First-principles data

Calculations on V₁₃Fe₃ in Amm2, orthorhombic with r2SCAN yield a mean atomic volume of 13 Å3/atom.
Calculations on MnScF7 in P21 with r2SCAN+U yield a mean atomic volume of 12 Å3/atom.
With r2SCAN, we obtain for BaPdNpS3 in P21/m a mean atomic volume of 25 Å3/atom.
Calculations on ScZrRuAl in P4mm with r2SCAN yield a mean atomic volume of 18 Å3/atom.
With r2SCAN+U, we obtain for MnTaO₃F in P1̄, triclinic a mean atomic volume of 13 Å3/atom.
With r2SCAN, we obtain for CrMn in Imma, orthorhombic a mean atomic volume of 14 Å3/atom.
With r2SCAN, we obtain for Ca₄Au in Fdd2, orthorhombic a mean atomic volume of 38 Å3/atom.
With r2SCAN+U+rVV10, we obtain for K₃CdCr₂Cl₉ in P3̄m1, trigonal a mean atomic volume of 25 Å3/atom.
Calculations on La₄SbSeS₂ in P2/m, monoclinic with r2SCAN+rVV10 yield a mean atomic volume of 28 Å3/atom.
Calculations on BaNi₂S₄ in P2₁/m, monoclinic with r2SCAN yield a mean atomic volume of 20 Å3/atom.
Calculations on Ca₆RhPd₅ in Cmmm, orthorhombic with r2SCAN yield a mean atomic volume of 21 Å3/atom.
Calculations on Li₃TbSc₂Se₆ in C2/m, monoclinic with r2SCAN yield a mean atomic volume of 22 Å3/atom.
Calculations on Co₃RuIr₃ in P6₃/m, hexagonal with r2SCAN yield a mean atomic volume of 13 Å3/atom.
With r2SCAN, we obtain for Sr₂NiPd₄As₃ in P4̄m2, tetragonal a mean atomic volume of 19 Å3/atom.
Calculations on SrInIO6 in P-31c with r2SCAN yield a mean atomic volume of 15 Å3/atom.
With r2SCAN+U, we obtain for Ag₂NiCl₆ in Pnnm, orthorhombic a mean atomic volume of 23 Å3/atom.